First-principles data

The point defect Sb_Mg in CuLaMgP2 (P3m1, No. 156) (substituted fraction x = 1/6) was studied in PBEsol, where its substitution energy equals 2.88 eV. The point defect As_C (site 6 of 6) in C3GeSi3Sn (P1, No. 1) (substituted fraction x = 1/12) was studied in r2SCAN+SOC (remark: doubtful: it includes the strain energy of another functional's geometry), where its substitution energy equals 0.63 eV.